[r2SCAN molecular dynamics] initially clean Mo(100) surface with Cl at a coverage of 5.1 × 10¹⁴ cm⁻², recoil ejection of Cl from the surface, outermost surface Cl, 2-fold coordinated to Mo, kicked straight out along the normal, lateral cell area 0.79 nm², 0 K (remark: not checked against measurements): estimated outward kinetic energy Ek retained by the chlorine atom after ejection by a recoil of 4.962 eV = 0.20 eV, estimated outward kinetic energy Ek retained by the chlorine atom after ejection by a recoil of 6.799 eV = 2.05 eV